- NbAu in Cmme: DFT-r2SCAN asymmetry parameter η of the Nb EFG tensor 0.13, gold electric field gradient (V_zz) 4.59 ×10²¹ V/m², asymmetry parameter η of the Au EFG tensor 0.24
- VNiRhPt in I-4m2, no. 119: DFT-r2SCAN asymmetry parameter η of the V EFG tensor 0.15
- LaPtCuGe2 in I-4m2: DFT-r2SCAN asymmetry parameter η of the Ge EFG tensor 0.14
- Ti2Pt3Zn in C2/m, no. 12: DFT-r2SCAN asymmetry parameter η of the Zn EFG tensor 0.18